First-principles data

ωB97M-V/C-PCM//B3LYP-D4 predicts that the reaction of HBr with InCl₂(H₂O)–NH₂ (model compound for InN) that cleaves the In–N linkage in aqueous solution (3 further explicit waters, etchant at 1 mol/L, its parts already together, a path on which the metal first binds the new group) (remark: this method missed its lab check; includes the metal's uptake of water; the metal may hold too few waters) has a free energy of the pre-reaction complex with respect to the isolated reactants at 25 °C of -71.1 kJ/mol, a Gibbs free energy of the intermediate (bond intact, new non-water ligand on the metal) relative to the separated reactants at 25 °C of -84.1 kJ/mol, a relative free energy of TS2 at 25 °C (In-N cleavage, separated reactants taken as zero) of -31.1 kJ/mol and a ΔG of the product complex vs. separated reactants (25 °C) of -63.5 kJ/mol. r²SCAN gives cobalt disilicide [Fm3̄m, cubic] (fluorite-type structure, under a constant hydrostatic pressure of 8 GPa, in tension along [100], other stresses relaxed, stress and strain counted from the hydrostatic state) (remark: run without spin, though a magnetic state lies lower at the highest stress; past the first instability in r2SCAN) a σ_true at 60% tensile strain of 51.2 GPa, a σ_true at 62.5% tensile strain of 51.1 GPa, a σ_true at 65% tensile strain of 50.9 GPa, a σ_true at 67.5% tensile strain of 50.5 GPa and a σ_true at 70% tensile strain of 50.0 GPa. ωB97M-V without VV10//ωB97X-D3(BJ) predicts that gaseous Rh(CO)(CNMe) (name: carbonyl(methyl isocyanide)rhodium) has a permanent electric dipole moment of 6.49 D. optB88-vdW//r²SCAN+rVV10 predicts that HfCl4 adsorbed on a full inhibitor layer of butylphosphonic acid (bound by BuPO3H2 + OH* → PC4H10O3* + H2O; 5.6 per nm²), less one molecule per cell, on Cu2O(100) with 5.6 bridging OH per nm² (a model of copper's native oxide) (1.43 nm² cell) (remark: not checked against measurements; the adsorbed precursor has a lower state, perhaps behind a barrier; the reference layer relaxed to a lower form) has a ΔE_ads for the molecularly adsorbed state (negative = stable) of -0.69 eV. RPBE//rev-vdW-DF2 predicts that atomic O adsorbed on Al/Ir-terminated IrAl(110) (remark: the same calculation in rev-vdW-DF2 missed its lab check) has a reaction energy of formation from gaseous H₂O and gaseous H₂ of 0.08 eV. RPBE//rev-vdW-DF2 gives atomic Ti adsorbed on Si-terminated C54-TiSi2(111) precovered with 2.2 Ti(Cp) per nm² (1.82 nm² cell) (remark: the same calculation in rev-vdW-DF2 missed its lab check on clean surfaces; the program warned about an electronic state) a ΔE_form vs. Ti(s) of 0.16 eV. r²SCAN+rVV10 gives the reaction Zr(CO)* + CO(g) → Zr(CO)2* at a top Zr atom (originally bonded to 6 F) on ZrF₄ (β polymorph), (1̄11) surface (1.80 nm² cell) (remark: not checked against measurements; a state may be metastable) a reaction energy of ligand uptake of -0.08 eV. scalar-relativistic ωB97M-V gives an isolated system of one neutral yttrium atom and one neutral niobium atom (lowest electronic state found, relative to the separate atoms) (remark: not checked against measurements; the basis may hold a barely bound electron too tightly) an interaction potential at an internuclear distance of 0.35 Å of 6590.5 eV. scalar-relativistic LDA predicts that an isolated system of one neutral fluorine atom and one neutral technetium atom (lowest electronic state found, head-on collision, by centre-of-mass energy) (remark: not checked against measurements) has a minimum approach distance at an energy of 1 eV of 1.373 Å, a minimum approach distance at an energy of 3 eV of 1.329 Å, a minimum approach distance at an energy of 10 eV of 1.217 Å, a minimum approach distance at an energy of 30 eV of 1.056 Å, a minimum approach distance at an energy of 100 eV of 0.843 Å and a minimum approach distance at an energy of 300 eV of 0.655 Å. ωB97M-V//ωB97X-D3(BJ) gives gaseous SiH2MeCl (name: chloro(methyl)silane) (remark: the ion is at best metastable) a Si 3p character of the excess-electron orbital in the relaxed anion of 52 %, a Cl 3p character of the excess-electron orbital in the relaxed anion of 18 %, a Si 3s character of the excess-electron orbital in the relaxed anion of 15 %, a H 1s character of the excess-electron orbital in the relaxed anion of 10 % and an RMS orbital radius of the additional electron in the relaxed negative ion of 2.0 Å. CCSD(T)//PBE0-D3(BJ) gives the gas-phase reaction Sb(iBu)3 → Sb(iBu)2 + iBu a BDE at 298 K of 242.0 kJ/mol. transition-state theory on CCSD(T)//PBE0-D3(BJ) predicts that the gas-phase reaction Zr(iPr)(OMe)3 → ZrH(OMe)3 + propene (remark: not checked against measurements) has a log10 of the high-pressure-limit rate constant in s⁻¹ at 200 °C of -2.8, a log10 of the high-pressure-limit rate constant in s⁻¹ at 300 °C of -0.1 and a log10 of the high-pressure-limit rate constant in s⁻¹ at 400 °C of 1.8. r²SCAN gives a Zn atom (bonded to 4 O; 3.29 Å from the defect) at interstitial H (charge -1; as H on metal; nearest metals Ga at 1.6 Å, Zn at 3.1 Å, Zn at 3.2 Å, Ga at 3.2 Å and Zn at 3.3 Å) in underdense amorphous InGaZnO₄ of density 5.24 g/cm³ (remark: such values missed their lab check; a learned potential made the glass; usually not the lowest form at this charge) a ⁶⁷Zn quadrupolar coupling constant C_Q of -19.2 MHz and a quadrupolar asymmetry parameter η_Q of 0.58. GGA-PBEsol predicts that Al–Ti co-doped polar o-phase Hf₀.₅Zr₀.₅O₂ (Pca2_1) with Al on 12.5% and Ti on 6.25% of cation sites, compensated by vacancies on 3.12% of O sites (stress-free, one quasi-random Hf13Zr13Al4Ti2O62 cell, single domain, axis 1 the long one and 3 along the polarization as counted from fluorite) (remark: not checked against measurements; a more distorted form of the stress-free polar phase is lower) has an e33 of -2.08 C m⁻², an e31 of -1.93 C m⁻², an e32 of -1.08 C m⁻², an e15 of -0.42 C m⁻² and an e24 of 0.35 C m⁻². ωB97M-V//r²SCAN+rVV10 gives pyrrole adsorbed on NH₂/NH-terminated amorphous Si₃N₄ (4.3 NH₂/nm², 4.3 NH/nm²) (1.16 nm² cell) (remark: not checked against measurements; one patch of a glass that a learned potential made; the slab has a lower form) a ΔE_ads for the molecularly adsorbed state (negative = stable) of -0.80 eV. ωB97X-D3(BJ) predicts that gaseous HfCl⁻ (triplet, anion of: hafnium monochloride) has an energy of zero-point vibrations of 0.017 eV and a harmonic vibrational frequency of 276 1/cm. r²SCAN-D4//ωB97X-D3(BJ) gives the NiCl(AsH₃) + Cl channel of gas-phase NiCl₂(AsH₃) dissociation (remark: not checked against measurements) a bond dissociation energy D_0 of 3.31 eV. r²SCAN-D4//ωB97X-D3(BJ) predicts that the gas-phase silylation IrCl3 + SiH4 → Ir(SiH3)Cl2 + HCl (remark: not checked against measurements; strong spin-orbit coupling is left out) has an enthalpy change from the isolated reactants to the transition state of step 1 of 2 on the S = 1 surface at 298 K of -109.4 kJ/mol. scalar-relativistic CCSD(T) gives an isolated system of one neutral vanadium atom and one neutral nickel atom (lowest electronic state found, head-on collision, by centre-of-mass energy) (remark: not checked against measurements; less sure, as one determinant describes the pair poorly) a minimum approach distance at an energy of 1 eV of 1.597 Å. r²SCAN on HSE06 geometries gives interstitial Os in diamond cubic Si [Fd-3m] (charge 0, spin 1, about Td symmetry, nucleus: Si with 4 Si at 2.35 to 2.39 Å and 1 Os at 2.71 Å, 2.71 Å from the atom with the most spin, mean of 6 alike) a net unpaired spin inside the atomic Voronoi polyhedron of 0.010 electrons. r²SCAN+rVV10//rev-vdW-DF2 gives the reaction CH2N(C)CH2* → CH2NC* + CH2* on Ni-terminated δ-Ni2Si(100) (axes b < a < c) (remark: the same calculation in rev-vdW-DF2 missed its lab check) a forward barrier E_a,fwd, referenced to the adsorbed reactant of 1.25 eV. r²SCAN predicts that the H_i-N_i defect pair in aluminum [Fm3̄m, cubic] (108-site supercell, 2.70 Å apart, sharing 1 host neighbour, H beside 4 Al, N beside 4 Al) has a relaxation volume change ΔV_rel on pairing of 0.0 Å^3, a maximum displacement d_max of the host atoms of 0.23 Å, a H Bader charge of -1.13 e, a nearest H–Al separation of 1.83 Å, a N Bader charge of -2.46 e and a nearest N–Al separation of 1.85 Å. r²SCAN + Boltzmann transport with a constant mean free path predicts that Pt₅TlSi [P4/mmm, tetragonal] (r2SCAN structure) (remark: this method missed its lab check) has an apparent carrier concentration from the magnitude of the mean Hall coefficient at 295 K of 1.23 ×10²² cm⁻³ and a μ_H/λ at 295 K (mean free path λ in nm) of 3.58 cm² V⁻¹ s⁻¹. ωB97M-V//ωB97X-D3(BJ) predicts that the Cl-loss channel forming InCl₂(AsH₃)⁻ in DEA to gaseous InCl₃(AsH₃) (remark: not checked against measurements) has a minimum energy thermochemically required for the reaction at 0 K of 0.76 eV. transition-state theory on r²SCAN+rVV10 predicts that the reaction [C4H4N]* + MoCl5 → Cl* + [C4H4N]MoCl4 at a full inhibitor layer of pyrrole (bound by pyrrole + OH* → C4H4N* + H2O; 2.7 per nm²), less one molecule per cell, on a-Al₂O₃ with a surface OH coverage of 7.2 per nm² (1.11 nm² cell, gas at 10 Pa) (remark: not checked against measurements; from a constrained structure, not a true saddle; in the adsorbed product the ligand only bridges to the surface; one patch of a glass that a learned potential made; the slab has a lower form; with estimated vibrations) has a log10 of the site-normalised net rate (s⁻¹) at 250 °C, parallel reactions not considered of 3.1, a log10 of the site-normalised net rate (s⁻¹) at 400 °C, parallel reactions not considered of 4.1 and a log10 of the site-normalised net rate (s⁻¹) at 550 °C, parallel reactions not considered of 4.0. r²SCAN ΔSCF on r²SCAN+rVV10 geometries gives a C atom (bonded to 3 H and C; one of 3 alike) of intact adsorbed AlEt3 on OH-terminated 4H-SiC(0001) (one OH per surface Si atom) (coverage 1.02 per nm²) (remark: not checked against measurements; an idealized termination) a ΔBE(C 1s) vs. C bonded to 3 H and C in AlEt3(g) of -1.67 eV, an initial-state part of the C 1s shift (relative to C bonded to 3 H and C in gaseous AlEt3) of -0.58 eV and a final-state (screening) part of the C 1s shift (relative to C bonded to 3 H and C in gaseous AlEt3) of -1.09 eV. r²SCAN+rVV10 gives a top Y atom (originally bonded to 5 O) carrying 1 OCH3 (the surface has 1 H on its O atoms) on bare bixbyite Y2O3(111) (1.94 nm² cell) (remark: a state may be metastable) a q_Bader(Y) of 2.21 e, a total Bader charge on the ligands of -0.76 e, a displacement of the Y atom away from the surface of 0.12 Å, a minimum bond length of the Y atom to the surface of 2.17 Å and a number of bonds still linking the Y atom to the surface of 5. transition-state theory on optB88-vdW//r²SCAN+rVV10 (no better than guessing on published processes) predicts that the initial uptake of (cyclopentadienyl)tris(dimethylamido)hafnium after the inhibitor 1,3-dimethylimidazol-2-ylidene (100 Pa; a full layer wherever it stays) on W(110) (clean) vs. a-SiO₂ (4.1 OH nm⁻²) (precursor at 10 Pa) (remark: r2SCAN+rVV10 missed its lab check on sticking probabilities; first steps on ideal surfaces, not a film's selectivity; one patch of a glass that a learned potential made; the slab has a lower form; this approach missed its lab check on selectivity; uptake on SiO2 may be too high; uptake on W(110) is rough) has an orders of magnitude by which uptake on W(110) is faster than on SiO₂ at 150 °C of -21.2, an orders of magnitude by which uptake on W(110) is faster than on SiO₂ at 250 °C of -19.2 and an orders of magnitude by which uptake on W(110) is faster than on SiO₂ at 350 °C of -17.9. r²SCAN+SOC + Boltzmann transport with a constant mean free path gives L12 YPd3 [Pm-3m] (r2SCAN structure) (remark: the same calculation in r2SCAN missed its lab check) an apparent carrier concentration from the magnitude of the mean Hall coefficient at 295 K of 4.35 ×10²² cm⁻³ and a μ_H/λ at 295 K (mean free path λ in nm) of 0.865 cm² V⁻¹ s⁻¹. GGA-PBEsol predicts that layered hexagonal (held flat) AlN with In on 33.3% of the cation sites (clamped to the wurtzite phase's (0001) plane at 0% biaxial strain, one quasi-random Al32In16N48 cell) (remark: not checked against measurements) has an a lattice parameter of 3.246 Å and a c lattice parameter of 4.920 Å. r²SCAN+rVV10 gives the reaction Ru(tmm)(CO)3 → Ru(tmm)(CO)2* + CO (Ru(tmm)(CO)3 = tricarbonyl(trimethylenemethane)ruthenium) at a full inhibitor layer of butyl(dimethylamino)dimethylsilane (bound by SiMe2(nBu)(NMe2) + H* → SiC6H15* + C2H7N; 2.1 per nm²), less one molecule per cell, on a-SiO₂ with a surface OH coverage of 4.1 per nm² (1.45 nm² cell) (remark: one patch of a glass that a learned potential made; the slab has a lower form) a d(Ru–O) of the reacting pair at the TS of 2.72 Å and a d(Ru–C) of the reacting pair at the TS of 2.75 Å. transition-state theory on PBE0-D3(BJ) gives the gas-phase reaction Ta(OMe)5 + NH3 → Ta(NH2)(OMe)4 + MeOH (remark: not checked against measurements; the saddle lies below the separated products; the barrier from the reactants' complex may be much higher) a decadic logarithm of the rate per molecule (s⁻¹) at T = 200 °C with 100 Pa of the co-reactant of 0.4, a decadic logarithm of the rate per molecule (s⁻¹) at T = 300 °C with 100 Pa of the co-reactant of 0.6 and a decadic logarithm of the rate per molecule (s⁻¹) at T = 400 °C with 100 Pa of the co-reactant of 0.8.